Calculated properties

| Crystal | System | Method | Remark | Energetically favoured charge state with E<sub>F</sub> at the top of the GaN valence band [e] | q(E<sub>F</sub> = E<sub>CBM</sub>), GaN [e] |
|---|---|---|---|---|---|
| a Ga vacancy near the interface of pseudomorphic Al0.25Ga0.75N on GaN(0001) | 1.6 Å into the Al0.25Ga0.75N from interface 1, the Ga face, (0001), of GaN against Al0.25Ga0.75N, at a site bonded to 4 N | HSE06 | one site in one model; shallow levels aren't counted; the defect moves or rebonds away from this site | 3 | -3 |
| Fe_Ga near the SiO<sub>2</sub>/GaN polar-face interfaces | SiO<sub>2</sub>/GaN interface 1, gallium-polar (0001) orientation of the GaN, 3.2 Å into the GaN | TASK | one site in one model; shallow levels aren't counted | 0.00 | -1 |
| a Ga vacancy near the interface of pseudomorphic Al0.5Ga0.5N on GaN(0001) | 3.5 Å into the Al0.5Ga0.5N from interface 2, the N face, (000-1), of GaN against Al0.5Ga0.5N, at a site bonded to 4 N | TASK | one site in one model; shallow levels aren't counted | 0.00 | -3 |
| an N dangling bond (backed by two Si and one Ga) with added F near the interface of Si3N4 on the polar faces of GaN | 1.1 Å into the amorphous Si3N4 from interface 1, the Ga face, (0001), of GaN against Si3N4 | TASK | one site in one model; shallow levels aren't counted; a lower structure may be missing; the passivant doesn't stay bonded at the defect; the defect moves or rebonds away from this site | -1 | -2 |
| S-decorated V_O near the interface between Al<sub>2</sub>O<sub>3</sub> and GaN(0001) | a-Al<sub>2</sub>O<sub>3</sub>/GaN(0001) Ga-face, interface 1, 0.8 Å into the a-Al<sub>2</sub>O<sub>3</sub> | r2SCAN | one site in one model; shallow levels aren't counted; includes a wider rearrangement of the stack | 2 | 0.00 |
| an N vacancy with added F near the interface of HfO2 on GaN(0001) | 1.5 Å into the GaN from interface 1, the Ga face, (0001), of GaN against HfO2 | TASK | one site in one model; shallow levels aren't counted; includes a wider rearrangement of the stack; its depth differs with its charge | 2 | 0.00 |
| a Ga dangling bond (backed by three N) with added NH2 near the interface of Al2SiO5 on GaN(0001) | 0.8 Å into the GaN from interface 1, the Ga face, (0001), of GaN against Al2SiO5 | HISS | one site in one model; shallow levels aren't counted; a lower structure may be missing; the passivant also bonds to other atoms; its depth differs with its charge | 2 | 0.00 |